Within HSE, Ba₂SrWO₆ in C2/m (remark: doubtful: it includes the strain energy of another functional's geometry) is found to have an energy relative to the composition-weighted average of Ba₃WO₆ and Sr₃WO₆ in their C2/m forms of -58.83 meV atom⁻¹.